Crystal & Symmetry & System & Functional & Remark & Result \\
\hline
Ibam SiS2(110)/C2/m AlNbO4(001) interface & - & - & r2SCAN+rVV10 & - & work of separation 0.211 J/m²; shortest distance across 2.91 Å; interface dipole -0.223 eV \\
vertical GeS/MoTeS heterostructure of monolayers & - & - & r2SCAN+rVV10 with HSE06 band edges & this method failed a lab check: barrier for holes & hole barrier from the lower sheet into the upper -0.629 eV \\
P4/nmm SrHCl(001) on P4mm BaTiO3(100) & - & - & r2SCAN+rVV10 with HSE06 band edges & - & valence offset (film less substrate) -0.0901 eV; conduction offset (film less substrate) 1.67 eV \\
Pbcn MgTe2O5(001)/F-43m InP(110) interface & - & - & r2SCAN+rVV10 & - & work of separation 0.349 J/m²; shortest distance across 2.28 Å; interface dipole -0.629 eV \\
CdPSe3 on SnSe2 & - & - & r2SCAN+rVV10 with HSE06 band edges & this method failed a lab check: barrier for holes & hole barrier from the lower sheet into the upper -0.262 eV \\
Pm-3m PrHg(110)/Ia-3 Dy2O3(110) interface & - & - & r2SCAN+rVV10 & this method failed a lab check: work of separation & work of separation 2.01 J/m² \\
Im-3m Ra(111)/P63/mmc Ru(0001) interface & - & - & r2SCAN+rVV10 & - & work of separation 2.04 J/m²; shortest distance across 2.92 Å; contact potential -2.87 eV \\
Pb(001)/CaWO4(001) (scheelite type) & - & - & r2SCAN+rVV10 & - & spacing 2.97 Å \\
Fd-3m LuRh2(111)/P-3m1 PdTe2(0001) interface & - & - & r2SCAN+rVV10 & - & work of separation 2.58 J/m²; shortest distance across 2.50 Å; contact potential -1.03 eV \\
NbO7Y3 & C2221, No. 20 & - & r2SCAN & - & density 5.35 g/cm³; energy above competing phases 7 meV/atom; cohesive energy 7.16 eV/atom \\
1L-SnO supported on Cu(110) & - & - & r2SCAN+rVV10 with HSE06 band edges & this method failed a lab check: a barrier's change between two contacts, against spectra & electron barrier 1.62 eV; hole barrier 2.36 eV \\
B1 CTi & - & species: Zn & r2SCAN & - & energy given off on taking up solid Zn 0.00 eV per Zn atom; mass that the first step takes up as Zn 0.0 % \\
Fm-3m Ir(111)/R-3m B6P(10-11) interface, coincidence cell 2 & - & - & r2SCAN+rVV10 & - & shortest distance across 2.18 Å; interface dipole -0.397 eV \\
R-3m B6P(10-11) on R3m GeTe(11-20) & - & - & r2SCAN+rVV10 & - & work of separation 2.10 J/m²; shortest distance across 2.15 Å; interface dipole 0.770 eV \\
K0.5Ag0.5TaO3/SrSnO3, strained to CaSnO3 (001) & - & - & a dielectric-dependent hybrid + spin-orbit coupling & this method failed a lab check: barrier for electrons & electron barrier from the first layer into the second 0.152 eV \\
P-62m Pd2Si(0001)/Fm-3m CeO2(111) interface & - & - & r2SCAN+rVV10 & this method failed a lab check: work of separation & work of separation 1.69 J/m² \\